DFT results

We ran the Bethe-Salpeter equation (on r²SCAN's bands) on scandium gallium chloride (ScGaCl4) in P2/c, no. 13 and found that its BSE binding energy of the lowest singlet exciton is 0.780 eV, its splitting between the lowest singlet and the lowest bright exciton is 0.000 meV, its total oscillator strength per unit volume of the lowest-energy bright exciton is 0.61 per nm³ and its exciton singlet–triplet splitting is 99.4 meV.